Calculated properties

## Ga-Zn-O in the amorphous phase (Ga:Zn at. ratio 1:1), O atom (bonded to 2 Ga and 1 Zn; 2.70 Å from the defect) at an O vacancy (charge 0; the missing O was bonded to 2 Ga and 1 Zn; nearest metals Zn at 1.4 Å, Ga at 1.7 Å, Ga at 3.0 Å, Ga at 3.1 Å and Ga at 3.4 Å)
r²SCAN results
remark: not checked against measurements; a learned potential made the glass; with the core hole its sign may differ
O 1s binding energy shift in the initial-state approximation, relative to the O mean in the pristine film: -0.44 eV
initial-state O 1s core-level binding energy shift relative to the same atom in the defect-free structure: -0.12 eV

## C in Fd-3m, interstitial C, net spin 1 μB at charge -1 and 0 μB at charge -2, in a metastable form at charge -1
HISS results
remark: such barriers missed their lab check, and real ones can be far lower
height of the crossing point above the initial-state minimum in the configuration coordinate diagram, electron capture at q = -1: 0.68 eV
Marcus barrier height for electron trapping at the defect with charge -1: 0.63 eV

## Ni substituting for Cu at the Σ5 (310)[001] symmetric tilt grain boundary in fcc Cu, one Ni atom per 0.20 nm² of boundary, pulled along its normal at 0 K with the lateral lattice held, 40-site bicrystal 3.6 Å across at its narrowest with boundaries 12 Å apart
r²SCAN results
remark: the boundary hardly binds this guest, so it's unlikely to reach this coverage
mean lateral stress at the peak normal stress (tension positive): 11.8 GPa
shear traction on the boundary plane at the peak normal stress: 0.0 GPa

## monoclinic Al<sub>7</sub>BN<sub>8</sub> in Cm, manganese interstitial, an ordered alloy
r²SCAN results
Bader charge on Mn for defect charge state q = +4: 1.56 e
Bader charge on Mn for defect charge state q = +3: 1.42 e
Bader charge on Mn for defect charge state q = +2: 1.20 e
Bader charge on Mn for defect charge state q = +1: 0.95 e
Bader charge on Mn for defect charge state q = -1: 0.76 e

## bare W(110), C atom (in CH3; bonded to 3 H, and to 3 W of the surface) of reacted AlMe2(OiPr) (split into C4H10AlO (on W) and CH3 (on W)), coverage 0.88 per nm²
PBEsol ΔSCF on r2SCAN+rVV10 geometries results
remark: not checked against measurements; other products may be lower
C 1s core-level shift vs. C bonded to 3 H and Al in gaseous AlMe2(OiPr) (adsorbate-free surface work function added): -0.25 eV

## 4H-SiC in P63mc, Li on C's site, 4H polytype, quasi-cubic (k) C site, charge +1, Li relaxed off the site, like an interstitial beside a vacancy
GGA-PBEsol results
remark: from a small supercell, whose images affect the defect strongly
Li–Si distance (7th nearest Si among the neighbors of Li and of its original site): 3.49 Å

## hexagonal InN in P6<sub>3</sub>mc, wurtzite structure, in shear on (0001) along [2-1-10], other stresses relaxed
r²SCAN results
remark: on a coarse k-mesh that may miss the band edges
band-gap energy at the highest point of the r2SCAN stress–strain curve: 0.20 eV

## Al–Sb bond cleavage in Al(OH)<sub>2</sub>(H<sub>2</sub>O)-SbH<sub>2</sub> (a cluster model of AlSb) by HF in aqueous solution, 3 further explicit waters, etchant at 1 mol/L, a path on which the metal first binds the new group
r2SCAN-D4/SMD//B3LYP-D4 results
remark: this method missed its lab check; includes the metal's uptake of water; the metal may hold too few waters
Gibbs energy of the second intermediate relative to the separated reactants (with the bond broken and a new group other than water on the metal, 25 °C): -60.3 kJ/mol
Gibbs energy ΔG of transition state 3 (hydrogen transfer step) with respect to infinitely separated reactants at 25 °C: -54.3 kJ mol⁻¹

## gas-phase dissociation Nb(O)H(OiPr)2⁻ → NbH(OiPr)2⁻ + O
ωB97M-V//ωB97X-D3(BJ) results
remark: not checked against measurements; a ground state's spin is unsure
0 K dissociation energy: 7.90 eV

## CH<sub>3</sub>CH<sub>2</sub>OH* dissociation to CH<sub>2</sub>CH<sub>2</sub>OH* + H* on CH<sub>2</sub>CHCHCH<sub>2</sub>/Mo(110) with 1.8 CH<sub>2</sub>CHCHCH<sub>2</sub> species/nm², 1.12 nm² cell
harmonic transition-state theory on rev-vdW-DF2 results
remark: this method missed its lab check on clean surfaces' barriers; the layer has a lower arrangement that the search missed
log10 of the forward rate constant in s⁻¹ at 200 °C: 5.8
log10 of the forward rate constant in s⁻¹ at 300 °C: 7.0
log10 of the forward rate constant in s⁻¹ at 400 °C: 7.8
lg(k<sub>rev</sub>/s⁻¹) at 300 °C, site-normalised, unit coverages: 1.7

## Y-doped polar orthorhombic HfO<sub>2</sub> (Pca2₁) with Y on 6.25% of cation sites and charge-compensating vacancies on 1.56% of O sites, (001) film at -3% biaxial strain, one quasi-random Hf30Y2O63 cell, lowest unconstrained path found for polarization reversal in 32 formula units
HSE06 on r2SCAN+rVV10 geometries results
computed energy band gap (at the transition state): 5.0 eV

## ordered Hf<sub>0.5</sub>Zr<sub>0.5</sub>O<sub>2</sub> in Pc, fluorine-on-oxygen substitution, on the O site with 1 Hf + 2 Zr neighbours at a mean 2.11 Å, net spin 0 μB at charge +1 and 1 μB at charge 0, in a metastable form at charge +1
r²SCAN results
remark: from an extrapolated curve; such values missed their lab check
ΔE<sub>rel</sub> at q = 0, initial geometry q = +1: 0.59 eV
Huang–Rhys factor in charge state 0, starting from the geometry of charge state +1: 15

## monoclinic ZrO2 in P21/c, vacancy on O's site, threefold O site, neutral
HSE06 (partly with r2SCAN force constants) + T-matrix results
remark: not checked against measurements; the change in the bonds probably reaches beyond the atoms calculated; the host's anharmonic force constants fit less well than usual; a lower structure may have been missed; this charge state may not be the stable one
f<sub>res</sub>,min from the phonon scattering phase shifts, sharp or broad resonance: 7.1 THz

## reaction Si(OH)F<sub>2</sub>-OSi(OH)<sub>3</sub> + HF + HCl (aq, Si-O cleavage, SiO<sub>2</sub> cluster model), 3 further explicit waters, etchant at 1 mol/L, its parts already together, associative path
r2SCAN-D4/SMD//B3LYP-D4 results
remark: this method missed its lab check; the change with temperature is unreliable
log10 of the Eyring rate constant per bond (s⁻¹) at 80 °C and 1 M preassociated etchant: 6.4

## TiN(111) with a complete NH monolayer at the would-be N positions, surface Ti atom (bonded to 5 N, and to N of the adsorbate; 1.1 Å below the adsorbate-free surface's top heavy atom; one of 2 alike) beside adsorbed atomic N, coverage 1.08 per nm²
r2SCAN ΔSCF on r2SCAN+rVV10 geometries results
remark: its lab check passed, but had no case like this; an idealized termination; a bond of the surface opens
Ti 2p3/2 relative binding energy (substrate line set to zero): 0.04 eV
Ti 2p3/2 CLS in the initial-state approximation, relative to the substrate peak: -0.20 eV
final-state component of the Ti 2p3/2 CLS (referenced to the substrate line): 0.24 eV

## thermal ALD of IrSi on Si-terminated IrSi(011) (axes b < a < c) from Ir(EtCp)(cod), then SiH2I2, doses: 10 Pa for 2 s then 100 Pa for 10 s, with 5 s purges, cod: 1,5-cyclooctadiene
a mean-field microkinetic model on rev-vdW-DF2 (worse than guessing on published processes) results
remark: this model missed its lab check; growth from the precursor alone may be false; the model has no sink for the precursor's carbon, so any that stays limits growth; some by-products' volatility is assumed; no growth of IrSi; that may be false, as this functional puts deposition too far uphill
net Ir growth per cycle at 100 °C: 0.00 atoms/nm²
net Si growth per cycle at 100 °C: 0.00 atoms/nm²

## In-Ga-O in the amorphous phase (In:Ga at. ratio 2:1), In atom (with a share of the trapped electrons; neighbours O at 2.15, 2.22, 2.23 and 2.55 Å; nearest metal In at 3.05 Å; 1.82 Å from the defect) at an O vacancy with one H 4.3 Å away (charge -1; as H on metal; the missing O was bonded to 2 In and 1 Ga; the metals nearest to the vacant site are In at 1.8 Å, In at 2.0 Å, In at 2.2 Å, In at 2.3 Å and In at 3.8 Å)
r²SCAN results
remark: a learned potential made the glass; it may ionize in a larger cell; metals trap two of the electrons, and in HSE06 such forms are almost never as stable as charge +1
number of s electrons gained within the atom's sphere on introducing the defect: 0.16

## interstitial O near the interface of SiO2 on Si0.75Ge0.25(001) strained to Si, 0.8 Å into the Si0.75Ge0.25 from interface 2, bonded to 2 Si at charge 0, bonded to 2 Si at charge -2
TASK results
remark: one site in one model; one charge is only metastable; its rebonding leaves an atom further out short of a bond; the same calculation in HSE06 missed its lab check
ε(0/-1) − E<sub>VBM</sub>, Si<sub>0.75</sub>Ge<sub>0.25</sub>: 4.65 eV
ε(0/-2) − E<sub>VBM</sub>, Si<sub>0.75</sub>Ge<sub>0.25</sub>: 2.47 eV

## bare Al(111) slab, O atom (bonded to C and Si; O-C 1.44 Å, O-Si 1.61 Å; one of 2 alike) of intact adsorbed Si(OEt)4, coverage 0.91 per nm²
r2SCAN ΔSCF on r2SCAN+rVV10 geometries results
remark: not checked against measurements; the hole is probably overscreened in this small cell
core-level O 1s binding-energy shift (relative to O bonded to C and Si in gaseous Si(OEt)4, after adding the adsorbate-free surface's work function): 0.13 eV
final-state (screening) part of the O 1s shift (relative to O bonded to C and Si in gaseous Si(OEt)4, after adding the adsorbate-free surface's work function): -1.48 eV

## reaction MoH(Cp)* → MoH* + (Cp)* on Si-terminated Mo5Si3(110)
r2SCAN+rVV10//rev-vdW-DF2 results
remark: the same calculation in rev-vdW-DF2 missed its lab check; the saddle has no imaginary mode on a rigid slab
activation barrier relative to the adsorbed reactant: 2.90 eV

## Er-doped polar orthorhombic HfO<sub>2</sub> (Pca2₁) with Er on 6.25% of cation sites and charge-compensating vacancies on 1.56% of O sites, (111) film at 0% biaxial strain, one quasi-random Hf30Er2O63 cell, uniform polarization reversal through the tetragonal structure
HSE06 on r2SCAN+rVV10 geometries results
remark: not checked against measurements
barrier height for polarization switching: 65.1 meV per formula unit

## cubic Y<sub>2</sub>O<sub>3</sub> in Ia-3, calcium-on-yttrium substitution, in its lowest form at each charge
DD-r2SCAN results
remark: not checked against measurements
relaxation volume in charge state -1 with the Fermi level at the valence band maximum: 3.0 Å3
ΔV<sub>rel</sub> (q = -1, E<sub>F</sub> = E<sub>C</sub>): -1.7 Å3
dE_f/dε_∥ ((001) biaxial strain, tension positive, charge state -1, E<sub>F</sub> = E<sub>VBM</sub>): -29 meV/%
strain derivative of the defect formation energy for uniaxial stress along [110] (tensile strain positive), charge state -1, E<sub>F</sub> at the VBM, minimum over defect orientations: -17 meV/%
formation energy change per unit tensile strain under [110] uniaxial stress, highest value over orientations, q = -1, E<sub>F</sub> at the valence band maximum: -7 meV/%

## acetylacetone (enol) adsorbed on GaAs(100)-(2×2), ending in As dimers with one H each, coverage 0.78 per nm², intact
HSE06-D3//r2SCAN+rVV10 results
remark: not checked against measurements
adsorption energy, negative when adsorption is favourable: -0.72 eV

## H-doped cubic SrTiO<sub>3</sub> (Pm-3m) with 4.17% of the O sites substituted (2.1×10²¹ cm⁻³), periodic array of neutral dopants, at the undoped r2SCAN lattice, no spin-orbit coupling
r²SCAN results
remark: the same calculation in HSE06 missed its lab check
computed band gap change of the undoped host at the same electron concentration in a jellium background: 0.177 eV
Drude effective mass of the pure host with as many conduction electrons on a homogeneous positive background: 0.790 m0
unscreened ħω_p (undoped host, same electron count, jellium background): 1.91 eV